- 4H-SiC, Pd_C, 4H polytype, C(h) site, q = +2, no phonon-carrier scattering, defect concentration 1×10²⁰ cm⁻³, directionally averaged: PBEsol (partly with r2SCAN force constants) + T-matrix and Boltzmann transport (remark: the same calculation in r2SCAN missed its lab check on dopants that give free carriers; from a small supercell, whose images affect the defect strongly) κ_lat at 300 K with the defects modeled as pure mass disorder 157 W m⁻¹ K⁻¹
- the gas-phase reaction Ru(cyclo[CHCHCHCHN])(EtCp) + C6H5OH → Ru(OC6H5)(EtCp) + cyclo[CHCHCHCHNH], second reactant: a molecular model of a phenolic hydroxyl; surface modeled: an oxidised carbon mask, or a resist: transition-state theory with Eckart tunneling on ωB97M-V//ωB97X-D3(BJ) (remark: not checked against measurements) log₁₀ reaction probability per collision (100 °C, high-pressure limit) -19.1, log₁₀ reaction probability per collision (200 °C, high-pressure limit) -16.4, log₁₀ reaction probability per collision (300 °C, high-pressure limit) -14.7, log₁₀ reaction probability per collision (400 °C, high-pressure limit) -13.5
- β-Ga2O3 [C2/m], C_i, lowest-energy configuration for each charge state: HSE06 hybrid DFT (remark: not checked against measurements) shift of the defect formation energy on -1.5% hydrostatic volume change, q = +2, Fermi level pinned at the valence band maximum 202 meV, shift of the defect formation energy on +1.5% hydrostatic volume change, q = +2, Fermi level pinned at the valence band maximum -204 meV, formation enthalpy change of the defect in charge state +2 with -2% equibiaxial strain in the (001) plane, Fermi energy at the valence-band edge -1 meV, formation enthalpy change of the defect in charge state +2 with +2% equibiaxial strain in the (001) plane, Fermi energy at the valence-band edge 208 meV, strain-induced shift in formation energy for charge state q = +2 with E_F at the valence band maximum, uniaxial stress along [100], ε = -1% -72 meV, strain-induced shift in formation energy for charge state q = +2 with E_F at the valence band maximum, uniaxial stress along [100], ε = +1% 76 meV
- the gas-phase dissociative ionization e⁻ + LaCl3(OMe2) → LaCl3 + Me2O⁺ + 2 e⁻: B2GP-PLYP-D3(BJ)//ωB97X-D3(BJ) (remark: not checked against measurements) thermodynamic energy threshold E_thr at 0 K 11.13 eV
- second transition state in the aqueous cleavage of the Si-N bond of Si(OH)3-N(SiH3)2 (a cluster model of silicon nitride) by HF2⁻ with NH4⁺, 3 further explicit waters, etchant at 1 mol/L, its parts already together, associative path; at this point: H transfer: B3LYP-D4/C-PCM Si–N(leaving group) distance 1.831 Å, modulus of the imaginary frequency ω_i 448 cm-1
- SiCl2SiCl3* dissociation to SiCl3* and SiCl2* on the Si termination of ZrSi2(021) (c < a < b setting): harmonic transition-state theory on optB88-vdW//rev-vdW-DF2 (remark: the same calculation in rev-vdW-DF2 missed its lab check on barriers) 200 °C forward rate constant, log10(k/s⁻¹) 4.3, 300 °C forward rate constant, log10(k/s⁻¹) 5.8, 400 °C forward rate constant, log10(k/s⁻¹) 6.8, common logarithm of the rate constant of the back reaction in s⁻¹ per site, at 300 °C and unit coverages -0.7
- the gas-phase ligand exchange IrF6 + Al(CH3)2Cl → IrClF5 + Al(CH3)2F: transition-state theory with Eckart tunneling on PW6B95-D3(BJ)//ωB97X-D3(BJ) (remark: not checked against measurements; in ωB97M-V at 300 °C it's limited by collisions, so only an upper bound; overstated, as the saddle lies below the reactants; the pair may be trapped as a complex; strong spin-orbit coupling is left out) log10 rate constant (cm3 molecule-1 s-1, 100 °C, high-P limit) -9.6, log10 rate constant (cm3 molecule-1 s-1, 200 °C, high-P limit) -9.5, log10 rate constant (cm3 molecule-1 s-1, 300 °C, high-P limit) -9.5, log10 rate constant (cm3 molecule-1 s-1, 400 °C, high-P limit) -9.5
- CHOH(a) → HCO(a) + H(a) on the Si-terminated (111) face of NiSi2: harmonic transition-state theory on RPBE//rev-vdW-DF2 200 °C forward rate constant, log10(k/s⁻¹) 10.6, 300 °C forward rate constant, log10(k/s⁻¹) 11.0, 400 °C forward rate constant, log10(k/s⁻¹) 11.4, common logarithm of the rate constant of the back reaction in s⁻¹ per site, at 300 °C and unit coverages 7.0